Calculated properties

tetragonal AgTaF6(001) deposited on monoclinic TaON(100) by r2SCAN+rVV10 → work of separation 1.28 J/m2, shortest film–substrate distance 1.99 Å, interfacial dipole energy -0.81 eV
cubic K2Pt(110) deposited on rhombohedral B6P(10-11) by r2SCAN+rVV10 → shortest film–substrate distance 2.21 Å, interfacial dipole energy -3.73 eV
P63/mmc Mg(0001) on I-42d CuAlTe2(110) by r2SCAN+rVV10 (remark: this method failed a lab check: work of separation) → work of separation 0.71 J/m2
Ge–Si heterointerface, (001) orientation, at the in-plane lattice constant of Si by HSE06 + spin-orbit coupling → conduction-band offset (Si minus Ge) -0.392 eV, valence-band offset (Ge minus Si) 1.060 eV, calculated band gap of Ge 0.455 eV, calculated band gap of Si 1.123 eV [measured: the interface of Si with Ge: conduction band offset = 0.05 eV (in size, (001) face, Ge deposited by CVD on (001) Si, probably not pseudomorphic, reverse-bias capacitance), valence band offset = 0.4 eV (Ge's edge is the higher, (111) face, approximate; Ge vacuum-deposited on cleaved Si(111) 2x1, photoemission yield spectroscopy)]